| formula | symmetry | theory | remark | mixing energy relative to PtF3 and NiF3 in the R-3c structure [meV/atom] |
|---|---|---|---|---|
| NiPtF6 | R-3 | r²SCAN | doubtful: the cell and its end members may not have kept one structure | -227.5 |